DFT results

We ran PBE0-D3(BJ)//ωB97X-D3(BJ) on gaseous HfCp2H⁻ (triplet, anion of: bis(cyclopentadienyl)hydridohafnium) (remark: a ground state's spin is unsure; more diffuse functions might bind the anion more) and found that its electronic energy of the singlet relative to the triplet is 0.13 eV.
We ran r²SCAN-D4//ωB97X-D3(BJ) on gaseous Zr(MeCp)⁻ (triplet, anion of: (methylcyclopentadienyl)zirconium) (remark: the singlet is spin-contaminated, so the true gap is probably about twice this) and found that its electronic energy of the singlet relative to the triplet is 0.30 eV.
We ran B2GP-PLYP-D3(BJ)//ωB97X-D3(BJ) on gaseous NbO(OMe) (name: methoxooxoniobium) (remark: the singlet is spin-contaminated, so the true gap is probably about twice this) and found that its electronic energy of the singlet relative to the triplet is 0.17 eV.
When gaseous IrCl3 (name: iridium trichloride) is calculated with B2GP-PLYP-D3(BJ)//ωB97X-D3(BJ), the electronic energy of the singlet relative to the triplet is 0.20 eV.